DFT results

ωB97X-V predicts that the reactant complex of the gas-phase protolysis Ni(acac)2 + CH3CH(CH3)OH → Ni(CH3CH(CH3)O)(acac) + Hacac (triplet; Hacac: acetylacetone (enol), acac: acetylacetonate) has a total Hirshfeld charge on the first reactant's atoms of -0.13 e and a net spin population on the first reactant's atoms of 1.97.